First-principles data

At the r2SCAN level, Sr$_2$Cu$_2$CoO$_2$Se$_2$ (space group #139) shows an rms vibrational amplitude of oxygen in the c direction at 298 K of 0.128 Å, a u$_{rms}$ of O perpendicular to c at 298 K of 0.078 Å, an rms vibrational amplitude of selenium in the c direction at 298 K of 0.108 Å and a u$_{rms}$ of Se perpendicular to c at 298 K of 0.099 Å.
At the r²SCAN+rVV10 level, ZnBeTe$_2$ (space group #31) shows a root-mean-square displacement of tellurium atoms along a at 298 K of 0.093 Å, a u$_{rms}$(Te) along b at 298 K of 0.092 Å and an rms vibrational amplitude of tellurium in the c direction at 298 K of 0.093 Å.
According to r²SCAN+U, SrCrF$_5$ (space group #15) has a root-mean-square displacement of fluorine atoms along a at 298 K of 0.161 Å, a u$_{rms}$(F) along b at 298 K of 0.159 Å and an rms vibrational amplitude of fluorine in the c direction at 298 K of 0.148 Å.
At the r2SCAN level, apatite-type Ba$_5$(AsO$_4$)$_3$Cl shows an rms vibrational amplitude of barium in the c direction at 298 K of 0.087 Å, a u$_{rms}$ of Ba perpendicular to c at 298 K of 0.100 Å, an rms vibrational amplitude of arsenic in the c direction at 298 K of 0.083 Å, a u$_{rms}$ of As perpendicular to c at 298 K of 0.083 Å, an rms vibrational amplitude of oxygen in the c direction at 298 K of 0.118 Å and a u$_{rms}$ of O perpendicular to c at 298 K of 0.126 Å.
At the r2SCAN level, MgGaON (space group Pca21) shows a root-mean-square displacement of magnesium atoms along a at 298 K of 0.071 Å, a u$_{rms}$(Mg) along b at 298 K of 0.071 Å, an rms vibrational amplitude of magnesium in the c direction at 298 K of 0.076 Å, a root-mean-square displacement of gallium atoms along a at 298 K of 0.061 Å, a u$_{rms}$(Ga) along b at 298 K of 0.064 Å and an rms vibrational amplitude of gallium in the c direction at 298 K of 0.062 Å.
According to r²SCAN+U, MgNi$_2$AsO$_6$ (space group #1) has a root-mean-square displacement of arsenic atoms along a at 298 K of 0.051 Å, a u$_{rms}$(As) along b at 298 K of 0.051 Å, an rms vibrational amplitude of arsenic in the c direction at 298 K of 0.053 Å, a root-mean-square displacement of oxygen atoms along a at 298 K of 0.066 Å, a u$_{rms}$(O) along b at 298 K of 0.066 Å and an rms vibrational amplitude of oxygen in the c direction at 298 K of 0.068 Å.
At the r²SCAN+rVV10 level, La2YScSe6 (space group P21/c) shows a root-mean-square displacement of lanthanum atoms along a at 298 K of 0.114 Å, a u$_{rms}$(La) along b at 298 K of 0.089 Å, an rms vibrational amplitude of lanthanum in the c direction at 298 K of 0.116 Å, a root-mean-square displacement of yttrium atoms along a at 298 K of 0.099 Å, a u$_{rms}$(Y) along b at 298 K of 0.089 Å and an rms vibrational amplitude of yttrium in the c direction at 298 K of 0.100 Å.
According to r²SCAN+U, La$_3$VO$_5$(OH)$_3$ (space group #11) has a root-mean-square displacement of lanthanum atoms along a at 298 K of 0.078 Å, a u$_{rms}$(La) along b at 298 K of 0.077 Å, an rms vibrational amplitude of lanthanum in the c direction at 298 K of 0.071 Å, a root-mean-square displacement of vanadium atoms along a at 298 K of 0.065 Å, a u$_{rms}$(V) along b at 298 K of 0.079 Å and an rms vibrational amplitude of vanadium in the c direction at 298 K of 0.073 Å.
According to r2SCAN, Sr2NBr (space group R-3m) has an rms vibrational amplitude of strontium in the c direction at 298 K of 0.090 Å, a u$_{rms}$ of Sr perpendicular to c at 298 K of 0.092 Å, an rms vibrational amplitude of nitrogen in the c direction at 298 K of 0.104 Å, a u$_{rms}$ of N perpendicular to c at 298 K of 0.096 Å, an rms vibrational amplitude of bromine in the c direction at 298 K of 0.102 Å and a u$_{rms}$ of Br perpendicular to c at 298 K of 0.114 Å.
At the r2SCAN level, BaEu$_2$ZnO$_5$ (space group #62) shows a root-mean-square displacement of zinc atoms along a at 298 K of 0.080 Å, a u$_{rms}$(Zn) along b at 298 K of 0.079 Å, an rms vibrational amplitude of zinc in the c direction at 298 K of 0.068 Å, a root-mean-square displacement of oxygen atoms along a at 298 K of 0.091 Å, a u$_{rms}$(O) along b at 298 K of 0.098 Å and an rms vibrational amplitude of oxygen in the c direction at 298 K of 0.096 Å.
According to r2SCAN, La15GdO24 (space group C2) has a root-mean-square displacement of lanthanum atoms along a at 298 K of 0.071 Å, a u$_{rms}$(La) along b at 298 K of 0.070 Å, an rms vibrational amplitude of lanthanum in the c direction at 298 K of 0.070 Å, a root-mean-square displacement of gadolinium atoms along a at 298 K of 0.069 Å, a u$_{rms}$(Gd) along b at 298 K of 0.068 Å and an rms vibrational amplitude of gadolinium in the c direction at 298 K of 0.068 Å.
At the r2SCAN level, CaO$_2$ (space group #71) shows a root-mean-square displacement of calcium atoms along a at 298 K of 0.083 Å, a u$_{rms}$(Ca) along b at 298 K of 0.090 Å, an rms vibrational amplitude of calcium in the c direction at 298 K of 0.071 Å, a root-mean-square displacement of oxygen atoms along a at 298 K of 0.102 Å, a u$_{rms}$(O) along b at 298 K of 0.097 Å and an rms vibrational amplitude of oxygen in the c direction at 298 K of 0.086 Å.
At the r²SCAN+rVV10 level, ordered TlTe$_{0.5}$S$_{1.5}$ (space group #62) shows a root-mean-square displacement of thallium atoms along a at 298 K of 0.165 Å, a u$_{rms}$(Tl) along b at 298 K of 0.158 Å, an rms vibrational amplitude of thallium in the c direction at 298 K of 0.164 Å, a root-mean-square displacement of tellurium atoms along a at 298 K of 0.120 Å, a u$_{rms}$(Te) along b at 298 K of 0.120 Å and an rms vibrational amplitude of tellurium in the c direction at 298 K of 0.134 Å.
According to r2SCAN, Ba$_2$Lu$_2$O$_5$ (space group #46) has a root-mean-square displacement of barium atoms along a at 298 K of 0.081 Å, a u$_{rms}$(Ba) along b at 298 K of 0.088 Å, an rms vibrational amplitude of barium in the c direction at 298 K of 0.098 Å, a root-mean-square displacement of lutetium atoms along a at 298 K of 0.076 Å, a u$_{rms}$(Lu) along b at 298 K of 0.070 Å and an rms vibrational amplitude of lutetium in the c direction at 298 K of 0.072 Å.
At the r2SCAN level, BiMg$_2$ZrO$_6$ (space group #146) shows an rms vibrational amplitude of bismuth in the c direction at 298 K of 0.066 Å, a u$_{rms}$ of Bi perpendicular to c at 298 K of 0.061 Å, an rms vibrational amplitude of magnesium in the c direction at 298 K of 0.078 Å, a u$_{rms}$ of Mg perpendicular to c at 298 K of 0.071 Å, an rms vibrational amplitude of zirconium in the c direction at 298 K of 0.065 Å and a u$_{rms}$ of Zr perpendicular to c at 298 K of 0.059 Å.
At the r2SCAN level, BaRuO4 (space group P21/c) shows a root-mean-square displacement of barium atoms along a at 298 K of 0.117 Å, a u$_{rms}$(Ba) along b at 298 K of 0.106 Å, an rms vibrational amplitude of barium in the c direction at 298 K of 0.106 Å, a root-mean-square displacement of ruthenium atoms along a at 298 K of 0.103 Å, a u$_{rms}$(Ru) along b at 298 K of 0.107 Å and an rms vibrational amplitude of ruthenium in the c direction at 298 K of 0.114 Å.
According to r²SCAN+rVV10, Bi3InTe6 (space group R3m) has an rms vibrational amplitude of bismuth in the c direction at 298 K of 0.133 Å, a u$_{rms}$ of Bi perpendicular to c at 298 K of 0.111 Å, an rms vibrational amplitude of indium in the c direction at 298 K of 0.169 Å, a u$_{rms}$ of In perpendicular to c at 298 K of 0.137 Å, an rms vibrational amplitude of tellurium in the c direction at 298 K of 0.120 Å and a u$_{rms}$ of Te perpendicular to c at 298 K of 0.112 Å.
According to r2SCAN, Na$_2$PtS$_2$ (space group #36) has a root-mean-square displacement of sulfur atoms along a at 298 K of 0.087 Å, a u$_{rms}$(S) along b at 298 K of 0.115 Å and an rms vibrational amplitude of sulfur in the c direction at 298 K of 0.102 Å.
At the r2SCAN level, K$_4$P$_2$S$_6$·4H$_2$O (space group #14) shows a root-mean-square displacement of potassium atoms along a at 298 K of 0.173 Å, a u$_{rms}$(K) along b at 298 K of 0.164 Å, an rms vibrational amplitude of potassium in the c direction at 298 K of 0.176 Å, a root-mean-square displacement of hydrogen atoms along a at 298 K of 0.198 Å, a u$_{rms}$(H) along b at 298 K of 0.233 Å and an rms vibrational amplitude of hydrogen in the c direction at 298 K of 0.200 Å.
According to r2SCAN, Sr$_2$P$_2$S$_6$ (space group #14) has a root-mean-square displacement of sulfur atoms along a at 298 K of 0.123 Å, a u$_{rms}$(S) along b at 298 K of 0.120 Å and an rms vibrational amplitude of sulfur in the c direction at 298 K of 0.117 Å.
According to r2SCAN, BaNbF7 (space group No. 11) has a root-mean-square displacement of barium atoms along a at 298 K of 0.108 Å, a u$_{rms}$(Ba) along b at 298 K of 0.098 Å, an rms vibrational amplitude of barium in the c direction at 298 K of 0.097 Å, a root-mean-square displacement of niobium atoms along a at 298 K of 0.091 Å, a u$_{rms}$(Nb) along b at 298 K of 0.089 Å and an rms vibrational amplitude of niobium in the c direction at 298 K of 0.095 Å.
According to r²SCAN+U, Mn$_4$Ta$_2$O$_9$ (space group #165) has an rms vibrational amplitude of manganese in the c direction at 298 K of 0.089 Å, a u$_{rms}$ of Mn perpendicular to c at 298 K of 0.078 Å, an rms vibrational amplitude of tantalum in the c direction at 298 K of 0.060 Å, a u$_{rms}$ of Ta perpendicular to c at 298 K of 0.065 Å, an rms vibrational amplitude of oxygen in the c direction at 298 K of 0.086 Å and a u$_{rms}$ of O perpendicular to c at 298 K of 0.079 Å.
According to r²SCAN+rVV10, La$_2$Te$_4$SeS (space group #38) has a root-mean-square displacement of lanthanum atoms along a at 298 K of 0.089 Å, a u$_{rms}$(La) along b at 298 K of 0.087 Å, an rms vibrational amplitude of lanthanum in the c direction at 298 K of 0.094 Å, a root-mean-square displacement of tellurium atoms along a at 298 K of 0.093 Å, a u$_{rms}$(Te) along b at 298 K of 0.092 Å and an rms vibrational amplitude of tellurium in the c direction at 298 K of 0.109 Å.
According to r2SCAN, MnFe$_4$SiB$_2$ (space group #140) has an rms vibrational amplitude of manganese in the c direction at 298 K of 0.058 Å, a u$_{rms}$ of Mn perpendicular to c at 298 K of 0.053 Å, an rms vibrational amplitude of iron in the c direction at 298 K of 0.062 Å, a u$_{rms}$ of Fe perpendicular to c at 298 K of 0.062 Å, an rms vibrational amplitude of silicon in the c direction at 298 K of 0.058 Å and a u$_{rms}$ of Si perpendicular to c at 298 K of 0.061 Å.